At the optB88-vdW level, ordered GeTe0.5S1.5 [C2] (remark: doubtful: it includes the strain energy of another functional's geometry) shows a formation enthalpy of -0.3 eV atom⁻¹.
According to LDA, an atomically thin sheet of TaS2 (two layers, turned 180°, S over S) has a mean density of states in a window of roughly ±0.2 eV centred on E_F of 0.490 states/eV per atom and an interlayer binding energy of the bilayer of 0.154 J/m2.
According to PET-OMat-S (machine-learned potential), HfCrN2 [P-3m1] has a Voigt–Reuss–Hill shear modulus of 122.8 GPa, a Hill-averaged Young's modulus of 311.3 GPa, a second-order elastic constant C11 of 371.1 GPa, a second-order elastic constant C12 of 94.81 GPa, a second-order elastic constant C13 of 159.4 GPa and a second-order elastic constant C33 of 474.2 GPa.
At the PBE+rVV10L level, an atomically thin sheet of HfSeTe shows a work function of 4.8 eV.